DFT results

According to GGA-PBEsol, trigonal MgZn3O4 (P3m1) (uniaxial [0001] strain of +4.5%, laterally clamped) has a strain-induced change in total energy of 14.23 meV/atom and an applied uniaxial stress (σ > 0 for tension) of 8.836 GPa. According to MACE-MPA-0 (machine-learned potential), LiAgSe (P4/nmm) (-1% biaxial strain in the (001) plane) has a strain-induced change in total energy of 0.902 meV/atom and an average of the two in-plane principal stresses (tension taken as positive) of -0.794 GPa. According to PBE+D3(BJ), monoclinic Bi3SbTe6 (Pm) (-1.5% isotropic strain within the (001) plane) has a strain-induced change in total energy of 3.098 meV/atom and an average of the two in-plane principal stresses (tension taken as positive) of -1.014 GPa. At the PW91 level, a sheet of SnS2 (+3% in-plane biaxial strain) shows a strain-induced change in total energy of 17.65 meV/atom and an average in-plane stress (tensile positive) of 2.192 N/m. At the PET-OMat-S (machine-learned potential) level, LiFe6Ge4 (R-3m) (+1.5% biaxial strain in the (0001) plane) shows a strain-induced change in total energy of 5.075 meV/atom and an average of the two in-plane principal stresses (tension taken as positive) of 4.035 GPa. According to PET-MAD-S 1.6+D3(BJ) (machine-learned potential), monoclinic Na3Li3Cl4I2 (P2/m) (+3% biaxial strain in (100), no Poisson relaxation) has a strain-induced change in total energy of 7.339 meV/atom and an average of the two in-plane principal stresses (tension taken as positive) of 1.633 GPa. According to SevenNet-0 (machine-learned potential), orthorhombic Rb2CuCl4 (Cmce) (-1% isotropic strain within the (001) plane) has a strain-induced change in total energy of 0.567 meV/atom and an average of the two in-plane principal stresses (tension taken as positive) of -0.316 GPa. According to GGA-PBEsol, MgSO4 (Cmcm) (-1.5% uniaxial strain along [010]) has a strain-induced change in total energy of 1.136 meV/atom and an applied uniaxial stress (σ > 0 for tension) of -1.787 GPa. According to SevenNet-l3i5 (machine-learned potential), tetragonal CaCdMo2O8 (I-4) (-0.5% isotropic strain within the (100) plane) has a strain-induced change in total energy of 0.251 meV/atom and an average of the two in-plane principal stresses (tension taken as positive) of -0.602 GPa. At the r²SCAN level, monoclinic Ag2CO3 (uniaxial [010] strain of -2.4%, laterally clamped) shows a strain-induced change in total energy of 4.375 meV/atom and an applied uniaxial stress (σ > 0 for tension) of -4.195 GPa. At the SevenNet-0+D3(BJ) (machine-learned potential) level, trigonal W2SSeTe2 (P3m1) (+3% isotropic strain within the (0001) plane) shows a strain-induced change in total energy of 18.71 meV/atom and an average of the two in-plane principal stresses (tension taken as positive) of 4.584 GPa. At the MACE-MPA-0 (machine-learned potential) level, monoclinic ScGa2AlO6 (Cm) (+1.5% isotropic strain within the (001) plane) shows a strain-induced change in total energy of 4.864 meV/atom and an average of the two in-plane principal stresses (tension taken as positive) of 4.599 GPa.